InCaF3 (R3m)
functional: DFT (r2SCAN)
ε∞: 3.07
ε_ion: 7.64
refractive index n: 1.75
birefringence magnitude: 0.019
electronic zero-frequency reflectivity R(0): 0.075
electronic polarisability: 8.57 Å³ per formula unit

HfSrSi3O9 (P-6c2)
functional: DFT (r2SCAN)
ε∞: 2.78
ε_ion: 5.54
refractive index n: 1.67
birefringence magnitude: 0.015
electronic zero-frequency reflectivity R(0): 0.063
electronic polarisability: 16.9 Å³ per formula unit

Sr3MnN4 (P1)
functional: hybrid DFT (HSE06)
ε∞: 6.29
refractive index n: 2.51
birefringence magnitude: 0.196
electronic zero-frequency reflectivity R(0): 0.185
electronic polarisability: 20.1 Å³ per formula unit

LiSr3NbO6 (R-3c)
functional: DFT (r2SCAN)
ε∞: 3.83
ε_ion: 20.8
refractive index n: 1.96
birefringence magnitude: 0.023
electronic zero-frequency reflectivity R(0): 0.105
electronic polarisability: 18.0 Å³ per formula unit